crystal, symmetry, system, method, remark, result
the intrinsic stacking fault on (111) in a random zinc-blende CdTe0.5Se0.5 alloy, -, without segregation, HSE06 on r2SCAN geometries, the same calculation in r2SCAN missed its lab check, fault energy 4.0 mJ/m²
gas-phase reaction AlMe2(dmp) → AlMe2 + dmp, -, dmp: 3-dimethylaminopropyl, PBE0-D3(BJ), -, Al-C distance to the leaving ligand in the reactant 2.002 Å; Al-N distance to the leaving ligand in the reactant 2.091 Å; total Wiberg-Mayer bond order to the leaving ligand 1.12; Bader charge on the leaving ligand in the reactant -0.77 e; electronic dissociation energy to unrelaxed fragments 481 kJ/mol
gaseous ZrF3, -, -, ωB97X-D3(BJ), -, dipole moment 0.03 D
first transition state in the aqueous cleavage of the Si-O bond of Si(OSiH3)2(OH)-OSiH3 (a cluster model of SiO2) by H2O2 (keeping its O-O bond), -, "3 further explicit waters, etchant at 1 mol/L, associative path; at this point: Si-O forms and H transfer", B3LYP-D4/C-PCM, -, Si-O distance (bond to the leaving group) 1.718 Å; magnitude of the imaginary frequency 324 cm-1; Si-O distance (forming bond) 1.937 Å; angle between the forming bond and the bond to the leaving group 176 degrees
cubic GaAs (gallium arsenide), No. 216, "(110)[1-10] shear loading, all other σ_ij = 0", r²SCAN, -, distance between the Ga-As neighbours that the load stretches most (at 0% shear strain) 2.455 Å; distance between the Ga-As neighbours that the load stretches most (at 1.4% shear strain) 2.455 Å; distance between the Ga-As neighbours that the load stretches most (at 3.5% shear strain) 2.456 Å; distance between the Ga-As neighbours that the load stretches most (at 7% shear strain) 2.458 Å; distance between the Ga-As neighbours that the load stretches most (at 10.5% shear strain) 2.461 Å; distance between the Ga-As neighbours that the load stretches most (at 14% shear strain) 2.465 Å
orthorhombic CaPdAl intermetallic, No. 57, r2SCAN-optimized geometry with lattice parameters c < a < b, r²SCAN, -, "product ρλ of resistivity and mean free path (constant mean free path, along a) 44.0 ×10⁻¹⁶ Ω m²; product ρλ of resistivity and mean free path (constant mean free path, along b) 13.6 ×10⁻¹⁶ Ω m²; product ρλ of resistivity and mean free path (constant mean free path, along c) 21.0 ×10⁻¹⁶ Ω m²; product ρλ of resistivity and mean free path (constant mean free path, from the conductivity's mean over directions) 20.9 ×10⁻¹⁶ Ω m²"
hydroxyl-terminated wurtzite ZnO(0001) with bridging OH at a surface density of 5.6 nm⁻², -, "surface Zn atom (bonded to 4 O; 1.3 Å below the adsorbate-free surface's top heavy atom; one of 2 alike) beside intact adsorbed acetic acid, surface coverage 0.92 nm⁻²", PBEsol ΔSCF on r2SCAN+rVV10 geometries, "the slab has an unscreened polarization field; the slab's own field lowers the top's lines by roughly 0.2 eV against the substrate's; its calibration, in a metal, may not carry over; at best metastable, as a reacted form is lower; a bond of the surface opens", "core-level Zn 2p3/2 binding energy (from the vacuum level of the adsorbate-free surface, calibrated to one measured line) 1024.45 eV"
amorphous In-Ga-O with In:Ga = 1:5, -, "Ga atom (bonded to 4 O at 1.79 to 1.90 Å), sample 1, generated by quenching, no defect introduced", r2SCAN with semicore states, such values missed their lab check; a learned potential made the glass, quadrupole coupling C_Q of ⁷¹Ga -24.2 MHz
Ge–O bond cleavage in Ge(OH)3-OGeH3 (a cluster model of GeO2) by H3PO4 in aqueous solution, -, "extra explicit waters: 3, etchant: 1 M, mechanism: associative", ωB97M-V/SMD//B3LYP-D4, this method missed its lab check, "Gibbs energy barrier at 25 °C (largest rise from the reactants or any minimum reached first) 34.2 kJ/mol; log10 of the Eyring rate per bond in s⁻¹ (25 °C, 1 mol/L of etchant) 6.8; log10 of the second-order Eyring rate constant per bond in L mol⁻¹ s⁻¹ (25 °C, dilute limit) 6.8"
O interstitial in amorphous Ga-Zn-O (Ga:Zn = 1:5), -, "at a site where it relaxes in charge state 0 to a peroxide ion, with O–Zn bonds of 2.01, 2.05 and 2.08 Å on one O and 2.00 and 2.14 Å on the other", DD-PBE0, "a learned potential made the glass; not checked against measurements, and a related check on crystals missed; a single hole may be bound too weakly; one site in one model; a lower form of another sort isn't counted", transition level below conduction band (0/-1) 0.88 eV; transition level above valence band (0/-1) 2.75 eV
gaseous pentaethoxotantalum (Ta(OEt)5), -, "Ta atom (bonded to 5 O), isolated molecule", PBEsol ΔSCF on r2SCAN+rVV10 geometries, "its lab check passed, but lacked some of these elements; its calibration, in a metal, may not carry over; less sure for a transition metal in a compound", "core-level Ta 4f7/2 binding energy (from the vacuum level, calibrated to one measured line) 30.62 eV"
"model SiOCH: methylated a-SiO2, 2.8 Si-CH3 nm⁻², 1.4 OH nm⁻²", -, "reaction O-[C3H9Si]* + Si2Cl6 → O-Si(SiCl3)Cl2* + [C3H9Si]Cl at a full inhibitor layer of (dimethylamino)trimethylsilane (bound by SiMe3(NMe2) + H* → SiC3H9* + C2H7N; 0.7 per nm²), slab cell with a surface area of 1.45 nm²", optB88-vdW//r2SCAN+rVV10, not checked against measurements; an unconfirmed saddle; one patch of a glass that a learned potential made; the slab may have a lower form, transition-state energy (relative to the separated reactants) 1.71 eV; activation barrier (from the adsorbed state) 2.43 eV
underdense amorphous InGaZnO4 of density 5.53 g/cm³, -, "O atom (bonded to 1 In, 2 Ga and 1 Zn; 3.46 Å from the defect) at an O vacancy holding two H (charge +2; as one H on metal and a hydroxyl; the missing O was bonded to 1 In and 2 Ga; nearest metals Ga at 1.7 Å, In at 2.2 Å, Ga at 2.5 Å, Zn at 3.0 Å and Ga at 3.5 Å)", LAK on r2SCAN geometries, such values missed their lab check; a learned potential made the glass, quadrupole coupling C_Q of ¹⁷O 2.09 MHz
gas-phase dissociation HMe-amd → Me-amd + H, -, "parent molecule: N,N'-dimethylacetamidine", CCSD(T)//ωB97X-D3(BJ), not checked against measurements, bond dissociation energy at 0 K 4.04 eV
the reaction cyclo[CH(SiCl3)CHCHCHCH]* → (Cp)* + SiCl3* on Si-terminated NiSi2(111), -, -, RPBE//rev-vdW-DF2, -, activation barrier from the adsorbed reactant 1.56 eV; energy of the transition state relative to the gas-phase reactant 1.38 eV
transition state for conversion of SiHCl3 and N2H4 into SiCl3NHNH2 and H2 by homogeneous vapor-phase protonolysis, -, S = 0 pathway, ωB97X-D3(BJ), -, magnitude of the imaginary frequency 1493 cm-1; Si-H distance (additional bond between the two reactants) 1.87 Å; Si-H Mayer bond order (additional bond between the two reactants) 0.18; total Hirshfeld charge on the first reactant's atoms -0.17 e
gas-phase dissociative ionization e⁻ + ZnMe(iPr) → Zn(iPr) + CH3⁺ + 2 e⁻, -, -, r2SCAN-D4//ωB97X-D3(BJ), not checked against measurements, thermochemical threshold energy at 0 K 12.92 eV
"a single Rh adatom at an A step (with a square microfacet), with Sb in every second site of its edge, of Rh(111)", -, -, transition-state theory on RPBE with PBEsol's prefactor, "the same calculation in r2SCAN+rVV10 missed its lab check on barriers; the adatom is metastable, as it's lower once it enters or rearranges the surface; the added element's arrangement is assumed", rate per path of hopping on the terrace (25 °C) 8.6e+09 s⁻¹; rate per path of hopping on the terrace (100 °C) 2.5e+10 s⁻¹; rate per path of hopping on the terrace (250 °C) 8.6e+10 s⁻¹
gaseous SiHFBr2, -, name: dibromofluorosilane, ωB97M-V//ωB97X-D3(BJ), -, Br 4p share of the orbital emptied by vertical ionization 99 %; root-mean-square radius of the orbital emptied by vertical ionization 2.2 Å
gas-phase reaction [Cu(iPr-fmd)]2 → 2 Cu(iPr-fmd), -, "iPr-fmd: N,N'-diisopropylformamidinato", r2SCAN-D4//PBE0-D3(BJ), not checked against measurements; the functionals disagree widely, dissociation enthalpy at 298 K 506.4 kJ/mol
gaseous HfCl2(NH2), -, name: amidodichlorohafnium, ωB97M-V//ωB97X-D3(BJ), -, change in the cation's energy on relaxing from the neutral's geometry -0.22 eV; change in the anion's energy on relaxing from the neutral's geometry -0.09 eV
Ag on Ta's site in amorphous TaB2, -, mean over sites, PBEsol on r2SCAN geometries, not checked against measurements; a learned potential made the glass, substitution energy (against bulk Ag and bulk Ta) 3.27 eV
gas-phase dissociative ionization e⁻ + TaEtCl → TaEt + Cl⁺ + 2 e⁻, -, -, ωB97M-V//ωB97X-D3(BJ), not checked against measurements; a ground state's spin is unsure, thermochemical threshold energy at 0 K 18.18 eV
gas-phase reaction CHCCHO → CHCCO + H, -, -, ωB97M-V//PBE0-D3(BJ), -, reaction enthalpy at 298 K 370.6 kJ/mol
fcc Ir, No. 225, "orientation-averaged, single crystal, diffuse surface scattering (p = 0)", PBEsol + a Boltzmann size-effect model, -, thin-film resistivity at 295 K (5 nm thick) 7.77 μΩ cm; thin-film resistivity at 295 K (10 nm thick) 6.02 μΩ cm; thin-film resistivity at 295 K (20 nm thick) 5.10 μΩ cm; thin-film resistivity at 295 K (50 nm thick) 4.57 μΩ cm
Ta(110) with 3.3×10¹⁴ Br/cm² on its terrace, -, "etch step *TaBr3 + *Br → TaBr4(g) (the Ta is an adatom, and takes Br from the terrace), A = 1.23 nm² per surface cell", r2SCAN+rVV10, not checked against measurements, reaction energy (to the adsorbed product in its lowest form found) 0.29 eV
reaction Ru(C6H6)(chd)* → Ru(chd)* + C6H6* on Ru(0001) precovered with 5.0 O per nm², -, "1.59 nm² cell, chd: 1,3-cyclohexadiene", harmonic transition-state theory on RPBE//rev-vdW-DF2, "DFT didn't follow the whole path; the saddle is mainly another motion than the bond's breaking; may be too fast, as any rise to the separated fragments isn't counted; the reactant is unbound in this method, so this means little", log10 of the forward rate constant in s⁻¹ (200 °C) -5.0; log10 of the forward rate constant in s⁻¹ (300 °C) -2.0; log10 of the forward rate constant in s⁻¹ (400 °C) 0.1
SiO2 on Si0.75Ge0.25(001) strained to Si, -, mean line of the regular Ge atoms inside the Si0.75Ge0.25 in a stack, HSE06 ΔSCF, one small model of the interface; the alloy is an ordered stand-in, "difference of the Ge 2p binding energy from that of gaseous GeH4 (the solid's counted from the valence band maximum of Si0.75Ge0.25, and the gas's from the vacuum level) -7.94 eV"
silicon (100)-(2×1) with a single chlorine on each dimer atom, -, "etch step (*Si)2SiCl2 + HCl(g) → (*Si)SiCl3 + *SiH (HCl breaking the Si-Si back bond; once the site has reacted with 1 HCl), A = 1.18 nm² per surface cell", r2SCAN+rVV10, includes the strain of a crowded layer, length of the new Si-Cl bond in the product 2.04 Å; length of the new Si-H bond in the product 1.48 Å
α-N4Si3, -, "boron interstitial defect, at the chemical-potential limit giving the lowest formation energy, Δμ(B) = -0.52 eV (elemental reference)", r2SCAN with HSE06 band edges, a lower state may be missing; an unsure finite-size correction; not checked against measurements, formation energy with Fermi level at valence band top (charge +3) -0.99 eV; formation energy with Fermi level at valence band top (charge -5) 31.27 eV
an isolated pair of neutral Ni and Kr atoms, -, lowest electronic state found, scalar-relativistic r2SCAN, -, highest occupied orbital energy (0.25 Å apart) -2.86 eV; highest occupied orbital energy (0.3 Å apart) -2.16 eV; highest occupied orbital energy (0.35 Å apart) -5.12 eV; highest occupied orbital energy (0.4 Å apart) -4.24 eV; highest occupied orbital energy (0.45 Å apart) -3.87 eV; highest occupied orbital energy (0.5 Å apart) -2.97 eV
gas-phase reaction CH3CH(CH3)NCHCH3 → CH3CHCH2 + CH3CHNH, -, -, optB88-vdW//PBE0-D3(BJ), the same calculation in ωB97M-V missed its lab check on main-group barriers, activation enthalpy at 298 K (one step) 238.8 kJ/mol